Calculations on a Ga atom (bonded to 4 O; 3.41 Å from the defect) at an O vacancy holding two H (charge 0; as two H on metals; the missing O was bonded to 3 In and 1 Ga; nearest metals Ga at 1.9 Å, In at 2.3 Å, In at 2.4 Å, In at 2.8 Å and In at 3.6 Å) in low-density a-InGaZnO₄ (ρ = 5.53 g/cm³) with r2SCAN (remark: such values missed their lab check; a learned potential made the glass; includes a lasting rearrangement of the glass) yield a gallium-71 quadrupolar coupling C_Q of -11.9 MHz and an asymmetry ηQ of the quadrupole coupling tensor of 0.21.
With ωB97M-V//r2SCAN+rVV10, we obtain for an inhibitor layer of p-toluidine (bound by toluidine + OH* → C7H8N* + H2O) on a-SiO₂ (4.1 OH/nm²) (surface cell area 1.45 nm²) (remark: r2SCAN+rVV10 missed its lab check on layers' densities and losses; one patch of a glass that a learned potential made; the full layer is unfavourable at 200 °C and 100 Pa; the slab has a lower form; this layer may not form) a saturated surface coverage, with filling stopped when sites run out or the energy gain per further molecule is more than 0.5 eV below that of the first of 3.4 molecules per nm².